DFT results

formula, symmetry, system, functional, calculated lowest direct bandgap [eV]
Bi₂Sb₂STe₅, "R3m, rhombohedral", uniaxial strain ε = +1% along [112̄0], rev-vdW-DF2, 0.256